First-principles data

Within HSE06 ΔSCF on r2SCAN+rVV10 geometries, a surface Ga atom (bonded to 3 O, and to Cl of the adsorbate; 0.2 Å below the adsorbate-free surface's top heavy atom) beside intact adsorbed HfCl4 on bare β-Ga2O3(010) (coverage 0.73 per nm²) (remark: its lab check passed, but had no case like this; the surface is metastable, as it has a lower form; at best metastable, as a reacted form is lower; a bond of the surface opens) is found to have a Ga 2p3/2 core-level shift with respect to the substrate line of 0.25 eV.
Within DFT-PBEsol, the band of the antisymmetric Si-O stretch of O bonded to La and two Si (one mode per cell) at the reacting site after the step La-O-H* + Hf(NMe2)4 → La-O-Hf(NMe2)3* + HNMe2 (earlier: LaCp3 binds at O-H and loses Cp as CpH, then H2O replaces the grafted group's Cp with OH, releasing CpH (twice)) on α-cristobalite SiO2(101) surface with 4.9 single silanol groups per nm² (1.6 nm² cell) (remark: another conformer than in r2SCAN+rVV10; other bonds also changed, which the equation doesn't show; the product may have lower forms) is found to have a mean bond distance of the stretching bonds of 1.650 Å.
Within r2SCAN+rVV10, a single B adatom on bare TiC(100) is found to have an adatom–C bond length (shortest) at the most stable site of 1.48 Å, a perpendicular height over the clean surface's highest atom, in the most favorable site of 0.94 Å, a net Bader charge at the lowest-energy adsorption site of 1.35 e and an absolute value of the Hirshfeld-projected spin moment on the adatom, most stable site of 0.00 μB.
Within DFT-HSE06, Ir on In's site in zinc-blende InP in F-43m (in its lowest form at each charge) (remark: the spin is unsure) is found to have a (0/-1) charge transition level above the VBM at -1.5% hydrostatic volume change of 1.036 eV, a (0/-1) charge transition level above the VBM at +1.5% hydrostatic volume change of 1.020 eV, an ε(0/-1) − E_VBM at -2% (001) biaxial strain, lowest-energy orientation of 1.036 eV, an ε(0/-1) − E_VBM at +2% (001) biaxial strain, lowest-energy orientation of 1.022 eV, an ε(0/-1) − E_VBM for the lowest-energy orientation under [110] uniaxial stress at -1% strain of 1.007 eV and an ε(0/-1) − E_VBM for the lowest-energy orientation under [110] uniaxial stress at +1% strain of 1.027 eV.
Within HSEsol, a Na(Cu)-Zn(Cu) pair in cuprite (Cu2O) (in its lowest form at each charge) (remark: the supercell may bias an open shell's anisotropy; not checked against measurements) is found to have a P_min (q = 0), lowest principal value of the elastic dipole tensor Pij (P > 0 for expansion) of 4.6 eV, a second-largest principal component of the elastic dipole tensor for charge state 0 (positive if the defect expands the lattice) of 5.1 eV and a largest eigenvalue of the defect force-dipole tensor at charge 0 (positive when the defect expands the lattice) of 6.0 eV.
Within ωB97X-D3(BJ), the gas-phase oxidative addition Ru(acac)2(CO) + HI → RuH(acac)2I(CO) (acac: acetylacetonate) (remark: a species has a lower, rearranged form) is found to have a S(products) − S(reactants) at 298 K and 1 bar of -148.4 J/(mol K) and a ΔZPVE from reactants to products of 10.5 kJ/mol.
A C atom (bonded to O and Mo, and to Pd of the surface; one of 2 alike) of intact adsorbed Mo(CO)6 on bare Pd(111) surface (coverage 0.95 per nm²) was studied in r2SCAN on r2SCAN+rVV10 geometries (remark: at best metastable, as a reacted form is lower), where its Bader charge on C in the ground state equals 0.85 e, its QTAIM charge of C in the presence of the core hole, including the hole's charge equals 0.21 e and its extra electrons in the adsorbate's Bader volumes with the core hole relative to the ground state (overestimate of charge transfer) equals 1.01.
gaseous BCl2(NEt2) (name: dichloro(diethylamino)borane) was studied in CCSD(T)//ωB97X-D3(BJ) (remark: not checked against measurements; the ion is at best metastable), where its VDE (anion) equals 0.58 eV.
the Pd_2 cluster on W(110) with a 1/2 ML (2×1) O overlayer in threefold hollows (lowest flat-lying form) was studied in r2SCAN+rVV10, where its shortest Pd-Pd distance in the cluster equals 2.85 Å, its distance to the nearest surface W atom equals 2.58 Å, its net Bader charge of the cluster equals -0.58 e, its Σm_Hirshfeld over the cluster atoms (spin only) equals 0.0 μB and its binding energy of the cluster to the surface, relative to the free cluster in the same frozen geometry (positive if bound) equals 7.45 eV.
vapor-phase GeH2 insertion into a bond of SnCl2 producing Sn(GeH2Cl)Cl was studied in ωB97X-D3(BJ) (remark: the bond is only partly broken in the product), where its S(products) − S(reactants) at 298 K and 1 bar equals -149.4 J/(mol K) and its ΔZPVE from reactants to products equals 13.4 kJ/mol.
An O atom (bonded to 4 In; 3.26 Å from the defect) at interstitial H (charge +1; as a hydroxyl; nearest metals In at 2.6 Å, Ga at 2.7 Å, In at 2.7 Å, In at 2.9 Å and In at 3.0 Å) in amorphous In-Ga-Zn-O (In:Ga:Zn = 3:1:1) was studied in LAK on r2SCAN geometries (remark: such values missed their lab check; a learned potential made the glass), where its ¹⁷O quadrupolar coupling constant C_Q equals 2.18 MHz.
A P(Si)-V(Si) pair in 4H-SiC (4H polytype, charge -3, Cs symmetry, local vibrational mode: the highest of 3 found about its light atoms, mainly a stretch of C-P) was studied in DFT-r2SCAN (remark: the defect has a further local mode, which wasn't calculated), where its harmonic wavenumber ν̃ equals 1039 cm-1.
Within ωB97X-D3(BJ), the gas-phase protolysis Pt(CH3)3Cp + HCOOH → Pt(HCOO)(CH3)3 + CpH is found to have a reacting Pt-C bond length in reactant 1 of 2.32 Å, a Mayer bond order of the first reactant's reacting platinum–carbon bond of 1.37, a Pt Hirshfeld charge (first reactant) of 0.49 e, a length of the hydrogen–oxygen bond that reacts in the second reactant of 0.97 Å and a Mayer bond order in reactant 2 of the H–O bond involved in the reaction of 0.95.
Within DFT-HSE06, a Bi(Si)-Bi(Si) pair in Si (net spin 1 μB at charge +1 and 0 μB at charge 0) (remark: one charge is never the lowest (negative U); it has rearranged away from the named sites; the pair isn't bound at some charges; such energies were too low in their lab check) is found to have a vertical defect-to-conduction-band transition energy, initial charge 0 of 0.69 eV and an Eem for hole capture at q = 0 (vertical, if radiative) of 0.45 eV.
Within PBEsol on rescaled r2SCAN geometries, B at a vacancy trap site in Ta in P4_2/mnm (the lowest of the inequivalent Ta sites, B next to 10 Ta, including the vacancy's formation, B taken from α-rhombohedral B) (remark: not checked against measurements) is found to have an E_sol (no ZPE) of 0.86 eV.
the reaction Hf(N(CH3)2)(NH2)(Cp)* + H* → Hf(NH2)(Cp)* + HN(CH3)2* on Hf/N-terminated HfN(100) was studied in RPBE//rev-vdW-DF2 (remark: this method puts whole depositions too far uphill), where its energy of reaction with all species adsorbed separately equals 0.80 eV.
Within rev-vdW-DF2, an ordered monolayer of the phosphonic acid C8H19O3P (R-PO(OH)2 → RPO3* + H2, R = octyl) on clean iridium (111) surface (3.93 molecules per nm², 1 per cell) (remark: this kind of calculation missed its lab check) is found to have a SAM thickness (uncoated surface's top atom to molecules' top atom, H atoms excluded) of 10.2 Å.
an M-phase (P21/c) Hf0.5Zr0.5O2 (001) film with 6 layers of metal ions and vacuum on both sides (Hf and Zr in alternate planes, 2×1 cell, bare, doped with 1 Ba for Hf and 1 O vacancy per 53 Å² cell, dopants in the middle layers) was studied in r2SCAN+rVV10 (remark: not checked against measurements; its sign can depend on which middle layer the dopants took), where its ΔE_vac(doped) − ΔE_vac(undoped), both taken as the originally higher-E_vac face minus the originally lower one equals -0.60 eV.
Within LAK on r2SCAN geometries, a Ga atom (bonded to 5 O; to 4 O without the defect; 3.82 Å from the defect) at interstitial H (charge -1; as H on metal; nearest metals Zn at 1.6 Å, Zn at 2.2 Å, Zn at 2.4 Å, Zn at 2.8 Å and Ga at 2.8 Å) in amorphous gallium zinc oxide with an atomic Ga:Zn ratio of 1:1 (remark: such values missed their lab check; a learned potential made the glass; usually not the lowest form at this charge; includes a lasting rearrangement of the glass; the sign means little, as η is near 1) is found to have a NQCC C_Q for Ga-71 of -14.1 MHz.
A Ga atom (bonded to 5 O; 3.29 Å from the defect) at an O vacancy holding two H (charge 0; as two H on metals; the missing O was bonded to 3 In and 1 Ga; nearest metals In at 2.1 Å, Ga at 2.2 Å, In at 2.4 Å, In at 2.4 Å and Ga at 3.7 Å) in amorphous In-Ga-Zn-O (In:Ga:Zn = 3:2:1) was studied in DFT-r2SCAN (remark: such values missed their lab check; a learned potential made the glass), where its NQCC C_Q for Ga-71 equals -29.5 MHz and its η (EFG) equals 0.47.
Within r2SCAN+rVV10//rev-vdW-DF2, the reaction NH3* + Cl* → NH2* + HCl* on Mo(321) precovered with 7.2 Cl per nm² (1.11 nm² cell) (remark: not checked against measurements) is found to have an energy of reaction with all species adsorbed separately of 1.46 eV.
The reaction Si-Si + HCl → Si-Cl + H-Si of one molecule with one Si-Si bond in SiOₓ glass (x = 1.75, simulated as Si40O70) (at one 2.38 Å bond picked as typical, with the attacked Si bonded to 3 O and 1 Si, and the leaving Si to 3 O and 1 Si at angles of 107°, 108° and 118° to the bond, in the product) was studied in r2SCAN+rVV10 (remark: the glass is a bond-switching model), where its attacked silicon to leaving silicon distance equals 3.41 Å, its Si···Cl separation of the attacked centre and the guest molecule's Cl equals 2.04 Å, its distance of the transferred hydrogen atom from the molecule's chlorine atom equals 2.68 Å and its r(leaving Si···transferred H) equals 1.44 Å.
H interstitial in 4:1:1 (In:Sn:Zn) amorphous In-Sn-Zn oxide (mean over sites) was studied in DFT-r2SCAN (remark: a learned potential made the glass; not checked against measurements; the RPA puts such levels lower in energy; some of its traps are shallow in r2SCAN, and may ionise in a larger cell), where its Ec − ε(+1/-1) equals -1.20 eV and its position of the +1/-1 charge-state transition below the conduction band bottom, once each charge state has taken any downhill hop equals -1.22 eV.
Within r2SCAN with HSE06 band edges, a Zr(Zn) center in ordered Mg0.25Zn0.75Se in P-43m (an ordered alloy, with the pure elements as reservoirs) (remark: not checked against measurements) is found to have a defect formation energy with EF halfway between the VBM and CBM of -0.21 eV and a favoured charge state with the Fermi energy at the middle of the band gap of 2 e.